HSE06 on r2SCAN geometries predicts that an O atom (bonded to 1 In, 1 Ga and 1 Zn; 3.04 Å from the defect) at interstitial H (charge +1; as a hydroxyl; nearest metals Zn at 2.4 Å, Ga at 2.6 Å, Zn at 2.6 Å, Zn at 2.7 Å and In at 2.8 Å) in a-InGaZnO (In:Ga:Zn = 5:1:6) (remark: such values missed their lab check; a learned potential made the glass) has a ¹⁷O quadrupole coupling constant (C_Q) of 5.01 MHz.
r²SCAN gives an O atom (bonded to 3 In; 3.47 Å from the defect) at interstitial H (charge -1; as H on metal; nearest metals In at 1.7 Å, In at 2.2 Å, In at 2.6 Å, In at 2.8 Å and In at 2.9 Å) in In₂O₃ with an amorphous structure (remark: such values missed their lab check; a learned potential made the glass; usually not the lowest form at this charge) a ¹⁷O quadrupole coupling constant (C_Q) of 4.94 MHz and a quadrupole asymmetry parameter η of 0.34.